Calculated properties

r²SCAN gives ZrCo2Ni4 (I4/mmm) a magnetic moment at the Zr site of -0.18 μ_B, a magnetic moment at the Co site of 1.95 μ_B and a magnetic moment at the Ni site of 0.42 μ_B. r²SCAN gives Ni1 Pt9 Sc2 (No. 123) a d ln M/d ln V of 1.18 and a modulus of hydrostatic compression of 223 GPa. r2SCAN+rVV10 gives C16H19ClFN (No. 2) a Bader volume averaged over C sites of 10.4 Å³, a Bader volume averaged over H sites of 6.1 Å³, a Bader volume averaged over N sites of 8.5 Å³, a Bader volume averaged over Cl sites of 35.3 Å³ and a Bader volume averaged over F sites of 16.2 Å³. r²SCAN predicts that La2 Mg1 Ni2 (No. 127) has a Bader volume averaged over La sites of 24.2 Å³, a Bader volume averaged over Mg sites of 15.2 Å³ and a Bader volume averaged over Ni sites of 24.8 Å³. r2SCAN+rVV10 gives C7H10FO7PS (No. 2) an energy spacing of the two uppermost valence bands of 0.04 eV. r²SCAN predicts that MgCuAu4 (C2/m) has an unscreened Drude plasma energy of 7.49 eV, a lowest of the three principal unscreened plasma energies of 6.75 eV, a −ε′/ε″ (633 nm) of 1.7, a solar absorptance at zero transmittance of 23 %, a visible transmittance T_vis at a film thickness of 10 nm of 41 % and a spectral width of the hyperbolic regime of 0.00 eV. r²SCAN gives TiFePt2 (I4/mmm) a C11 of 303 GPa, a C12 of 193 GPa, a C13 of 157 GPa, a C33 of 351 GPa, a C44 of 125 GPa and a C66 of 177 GPa. r²SCAN gives Si4 Y3 Zn2 (No. 12) an yttrium 4d occupation number per atom of 2.4, an occupied Y 4d band center relative to the Fermi level of -2.48 eV, a zinc 3d occupation number per atom of 9.9, an occupied Zn 3d band center relative to the Fermi level of -8.16 eV, a silicon 3p occupation number per atom of 3.2 and an occupied Si 3p band center relative to the Fermi level of -3.66 eV.